clean Al(111) single-crystal surface, ordered monolayer of the carboxylic acid C9H18O2 (R-COOH → RCOO* + ½ H2, R = octyl), coverage 3.63 molecules nm⁻², 1 per surface cell by optB88-vdW on rev-vdW-DF2 geometries (remark: not checked against measurements; noisy by about 0.05 eV) -> φ (uncoated substrate) 4.23 eV
α-quartz SiO2, B_{Si}–Ge_{Si}, total magnetic moment 2 μB for q = +1 and 1 μB for q = 0, metastable configuration at q = 0 by HISS (remark: such values missed their lab check) -> vertical emission energy for recombination of a conduction band electron with the defect in charge state +1 6.27 eV, vertical hole photoionization energy of the defect in charge state +1 2.70 eV
gaseous IrO2F, name: fluorodioxoiridium by binary-encounter-Bethe (BEB) theory on G0W0 levels//ωB97X-D3(BJ) (remark: not checked against measurements) -> total electron impact ionisation cross-section at 100 eV 9.03 Å², total electron impact ionisation cross-section at 200 eV 7.92 Å², total electron impact ionisation cross-section at 500 eV 5.06 Å², total electron impact ionisation cross-section at 1000 eV 3.18 Å²
Si monovacancy near the interface between Si3N4 and Si(111), 3.7 Å from interface 1 into the Si, bonded to 4 Si atoms by HSE06 (remark: one site in one model; the defect moves or rebonds away from this site; this method missed its lab check) -> isotropic Si-29 hyperfine coupling constant of the atom with the largest spin density, charge state +1 -296.1 MHz